Formula & Space group & Case & Method & Remark & Result \\
\hline
L21 TaCo$_2$Ga & - & (110) surface, film thickness 4.2 Å & r²SCAN & doubtful & work function Φ 4.50 eV \\
ScGe$_2$ & Cmcm, no. 63 & (001) surface, film thickness 9.4 Å & r²SCAN & - & surface energy 1.19 J/m² \\
Mg2ZnWO6 & R3 & Ag substituting for Mg (site 2 of 2), 1 in 8 & AM05 & - & total spin magnetic moment of the cell 0.999 μ_B; maximum local spin moment 0.390 μ_B \\
FeSb$_2$ & Pnnm, no. 58 & (001) surface, film thickness 6.2 Å & r²SCAN & doubtful & work function Φ 4.32 eV \\
Sc$_4$CuAuAg$_6$ & I4mm, no. 107 & - & r2SCAN+SOC & doubtful: it includes the strain energy of another functional's geometry & formation energy from the elements -0.38 eV per atom \\
CdHg$_5$Te$_6$ & P3m1, no. 156 & neutral vacancy on the tellurium sublattice (site 5 of 6), 36-atom supercell, referenced to the pure elements & r²SCAN & - & energy of formation 1.47 eV \\
HfPt$_2$Cu & - & thin (100)-oriented layer, thickness ≈ 8 Å, indexed as {110} in the underlying tetragonal cell & GGA-PBEsol & - & a-axis length 3.961 angstrom; lattice parameter b 7.747 angstrom; mean nearest-neighbor separation 2.726 angstrom; thickness d from the bottommost to the topmost atom 6.058 angstrom \\
MgIr$_2$O$_6$ & P4$_2$/mnm, no. 136 & neutral vacancy on the iridium sublattice, 36-atom supercell, referenced to the pure elements & r2SCAN+D3(BJ) & - & energy of formation 6.19 eV \\